- the gas-phase dissociative electron attachment e⁻ + SbCl2I → SbCl2⁻ + I: ωB97M-V//ωB97X-D3(BJ) (remark: not checked against measurements; a ground state's spin is unsure) thermochemical threshold at 0 K 0.14 eV
- gas-phase dissociative ionization e⁻ + AlMe(SiH3) → AlMe⁺ + SiH3 + 2 e⁻: B2GP-PLYP-D3(BJ)//ωB97X-D3(BJ) (remark: not checked against measurements) thermochemical threshold at 0 K 9.14 eV
- the gas-phase dissociative ionization e⁻ + ZnEt(SH) → ZnEt⁺ + SH + 2 e⁻: PBE0-D3(BJ)//ωB97X-D3(BJ) (remark: not checked against measurements) thermochemical threshold at 0 K 10.58 eV
- electron-induced heterolytic cleavage ZrF4(CO) → ZrF3(CO)⁺ + F⁻ in the gas phase: PBE0-D3(BJ)//ωB97X-D3(BJ) (remark: not checked against measurements) thermochemical threshold at 0 K 10.26 eV
- gas-phase dissociative electron attachment e⁻ + SiMe3F → SiMe2F + CH3⁻: CCSD(T)//ωB97X-D3(BJ) (remark: not checked against measurements) thermochemical threshold at 0 K 4.00 eV
- gas-phase dissociative ionization e⁻ + TiCp(OH)3 → Ti(OH)3⁺ + Cp + 2 e⁻: PBE0-D3(BJ)//ωB97X-D3(BJ) (remark: not checked against measurements) thermochemical threshold at 0 K 10.21 eV
- the gas-phase ion-pair formation e⁻ + InMe3(NHMe2) → InMe2(NHMe2)⁺ + CH3⁻ + e⁻: PBE0-D3(BJ)//ωB97X-D3(BJ) (remark: not checked against measurements) thermochemical threshold at 0 K 7.72 eV
- gas-phase dissociative ionization e⁻ + GeMe3(CH2Ph) → GeMe2(CH2Ph) + CH3⁺ + 2 e⁻: r2SCAN-D4//ωB97X-D3(BJ) (remark: not checked against measurements) thermochemical threshold at 0 K 13.28 eV